ScZrTi (Cmcm) by r2SCAN meta-GGA => mean Bader charge on scandium atoms 0.91 e, mean Bader charge on zirconium atoms -0.18 e, mean Bader charge on titanium atoms -0.73 e
AuSnNb2S4 (P-3m1) by r2SCAN meta-GGA => G 36.6 GPa, elastic modulus (E) 96.3 GPa, ν 0.32, density 6.54 g/cm³, B 85.7 GPa, universal anisotropy factor AU 3.1
TaWMn4 (F-43m) by r2SCAN meta-GGA => density of states at the Fermi level with spin-orbit coupling 0.94 per eV per atom, cohesive energy per atom with spin-orbit coupling (SOC) 4.62 eV atom⁻¹
Li2TlBiBr6 (R-3) by r2SCAN+rVV10 => single-crystal elastic constant C15 2.6 GPa
CaGd4O7 (P-1) by r2SCAN meta-GGA => single-crystal elastic constant C11 213 GPa, single-crystal elastic constant C12 118 GPa, single-crystal elastic constant C13 82.5 GPa, single-crystal elastic constant C22 204 GPa, single-crystal elastic constant C23 76.9 GPa, single-crystal elastic constant C33 229 GPa
K3ErTm2Se6 (C2/m) by r2SCAN+rVV10 => electron mass parallel to the b-axis 0.44 m0, electron m* (∥ a) 0.44 m0, conduction-band effective mass normal to the (001) plane 0.70 m0
Au6InGa2 (C2/c) by r2SCAN meta-GGA => Ga NQCC (absolute value) 28.0 MHz, position of the highest-frequency peak in the gallium NQR spectrum 15.0 MHz
La6CmO12 (R-3) by r2SCAN meta-GGA => E_hull 0.0 meV atom⁻¹, cohesive energy 6.65 eV atom⁻¹, density 6.70 g/cm³, net magnetic moment 4 μB per formula unit, formation energy with SOC -3.445 eV atom⁻¹
ScNi5P (P4/mmm) by r2SCAN meta-GGA => imaginary part of the interband dielectric function at 3 eV 14, imaginary part of the interband dielectric function at 5 eV 9.1
CaH4I2O10·4H2O (C2/c) by HSE06 hybrid DFT => calculated Eg 4.35 eV
Tl2NiPtO6 (C2/m) by r2SCAN+U => g(EF) 0.016 per eV per atom
Zr2OsPtSb2 (I-42d) by r2SCAN shifted to the HSE06 gap => refractive index n (λ → ∞) 3.89, high-frequency dielectric constant ε∞ 15.1, 589 nm refractive index 4.97, long-wavelength birefringence 0.002, birefringence (λ = 589 nm) 0.056, direct-transition absorption onset at α = 1 × 10⁴ cm⁻¹ 2.14 eV